Calculated properties

| Formula | Symmetry | System | Theory | Strain-induced change in total energy [meV atom⁻¹] | Mean in-plane stress (negative in compression) [GPa] |
|---|---|---|---|---|---|
| Co1 Ni1 Si2 W8 | P422, tetragonal | ε_biax = -4.5% in the (001) plane, all other strains zero | MACE-MPA-0 (machine-learned potential) | 168.0 | -49.93 |